DFT results

Task: estimate the MACE-MPA-0 (machine-learned potential) result for Fe5Co4Ni [P4/m].
Answer: lowest Γ-point phonon frequency excluding acoustic modes (imaginary reported as negative) 123.8 cm⁻¹

Q: What does rev-vdW-DF2 give for TiZrS4 [P2/m] (under biaxial strain of +1.5% in the (100) plane)?
A: The calculated minimum direct band gap is 0.387 eV.

Task: estimate the PBEsol result for lithium aluminum disulfide [R-3m].
Answer: ΔE_f -1.09 eV atom⁻¹

Q: What does PBEsol give for Co2IrNb [Amm2] (+2% axial strain in the [010] direction)?
A: The volume per atom is 12.9 Å^3/atom.

Task: estimate the HSE06 result for 21H-SiC [P3m1] (-1.5% biaxial strain in the (0001) plane).
Answer: calculated minimum direct band gap 3.709 eV
As measured, unstrained SiC (cubic, F-43m) has a smallest direct gap of 6.0 eV (300 K).

Q: What does PBEsol+DMFT give for Ti2ZrN3 [I4/mmm] (-0.75% axial strain in the [110] direction)?
A: The largest persistent d-electron local moment in the paramagnet is 0.091 Bohr magnetons, the highest instantaneous on-site magnetic moment of the d electrons is 1.441 Bohr magnetons and the m*/m_band is 1.180.

Q: What does r2SCAN give for Al6CuNi2Pt3 [Cmmm] (under biaxial strain of -0.75% in the (001) plane)?
A: The volume per atom is 13.3 Å^3/atom.

Task: estimate the r2SCAN result for Ag3Ti [I4/mmm].
Answer: longitudinal sound speed in the polycrystalline material 4.314 km s⁻¹, transverse acoustic velocity v_T in polycrystalline form 2.140 km s⁻¹ and elastic-constant Debye temperature T_D 278.0 K

Q: What does r2SCAN give for Bi2CaHg2Na2 [R-3m] (under biaxial strain of +1% in the (0001) plane)?
A: The DOS within ~0.2 eV of E_F is 0.318 states/eV per atom, the E(ε) − E(0) is 1.161 meV atom⁻¹ and the average of the two in-plane principal stresses (tension taken as positive) is 0.654 GPa.

Task: estimate the r2SCAN result for ZnAl5Y4 [Amm2].
Answer: DOS within ~0.2 eV of E_F 0.719 states/eV per atom

Q: What does r2SCAN give for AuCuSr4As2 [P4/mmm]?
A: The elastic-constant Debye temperature T_D is 241.3 K.

Q: What does r2SCAN give for Mn2Li3Au3 [Pmmm] (remark: not the ground state)?
A: The magnetization M is 1.07 μ_B/atom.

Task: estimate the PBEsol result for In2Co2Ir2ZrHf [P-4m2].
Answer: ΔE_f -0.48 eV atom⁻¹

Task: estimate the PBEsol result for Ba2SrTe3 [P-3m1].
Answer: electron effective mass 0.35 mₑ

Task: estimate the r2SCAN result for CuTiHf [P4/nmm] (under biaxial strain of +1.5% in the (110) plane).
Answer: unit-cell parameter a 3.067 Å, unit-cell edge length c 10.89 Å, mass per unit volume 9.400 g/cc, average nearest-neighbor distance 2.718 Å, shortest Hf–X distance (X in the first shell) 2.852 Å and distance from Hf to its farthest first-shell neighbor 3.457 Å

Task: estimate the PET-OMAD-S (machine-learned potential) result for CdIn2ZnF6 [P4/mmm] (at a pressure of 3 GPa).
Answer: volume per atom 14.9 Å^3/atom

Q: What does PBEsol give for Ni3Pt4Ir [I4/mmm]?
A: The ΔE_f is -0.03 eV atom⁻¹.

Task: estimate the SevenNet-l3i5 (machine-learned potential) result for Pt5Cu [P-62m].
Answer: volume per atom 15.2 Å^3/atom

Q: What does PET-MAD-S 1.6 (machine-learned potential) give for ZrNbSi2Bi2 [P4mm] (-1.2% axial strain in the [001] direction)?
A: The volume per atom is 20.5 Å^3/atom.

Q: What does HSEsol give for RhBiS [P213] (at 3 GPa)?
A: The calculated electronic band gap is 0.92 eV.

Q: What does r2SCAN give for CdNa2SiSeS3 [P2]?
A: The electron effective mass is 0.31 mₑ.

Task: estimate the HSE12s result for Fe2CrSi3 [Cmmm].
Answer: DOS within ~0.2 eV of E_F 0.251 states/eV per atom, spin polarisation of the electronic states near the Fermi level 0.32 % and largest atomic spin magnetic moment 2.592 Bohr magnetons

Task: estimate the r²SCAN+rVV10 result for WMoTi2Pt2S12 [C2] (remark: doubtful: it includes the strain energy of another functional's geometry).
Answer: ΔE_f -0.83 eV atom⁻¹

Q: What does PBEsol give for GaCo4Y4 [C2/m]?
A: The elastic-constant Debye temperature T_D is 270.8 K.

Task: estimate the HSE06 result for Pd3Se4 [C2/m].
Answer: ΔE_f -0.33 eV atom⁻¹

Task: estimate the HISS result for Y2LaO4 [Cmcm] (under biaxial strain of +0.75% in the (001) plane).
Answer: calculated electronic band gap 0.00 eV

Task: estimate the MACE-MPA-0+D3(BJ) (machine-learned potential) result for GePTe3 [R-3].
Answer: single-crystal elastic constant C44 10.82 GPa and Poisson's ratio (Hill) 0.307

Task: estimate the LDA result for CsK2AsO4 [I-42m].
Answer: calculated electronic band gap 3.34 eV

Q: What does r2SCAN give for Al4Ru5Ti [P4/mmm] (at a pressure of 10 GPa)?
A: The relative volume change is -4.016 %.

Q: What does MACE-MPA-0 (machine-learned potential) give for NiCoPd2Ge2 [P-4m2]?
A: The lowest Γ-point phonon frequency excluding acoustic modes (imaginary reported as negative) is 90.61 cm⁻¹.

Task: estimate the PBEsol result for Co2Y2LaB2O3 [I4/mmm] (under biaxial strain of +1% in the (001) plane).
Answer: DOS within ~0.2 eV of E_F 0.357 states/eV per atom, E(ε) − E(0) 2.601 meV atom⁻¹ and average of the two in-plane principal stresses (tension taken as positive) 3.467 GPa

Q: What does r2SCAN give for FeCr3S4 [I-42m] (at the lattice parameters of Cu3FeS4)?
A: The DOS within ~0.2 eV of E_F is 0.767 states/eV per atom, the spin polarisation of the electronic states near the Fermi level is 37.88 % and the largest atomic spin magnetic moment is 3.466 Bohr magnetons.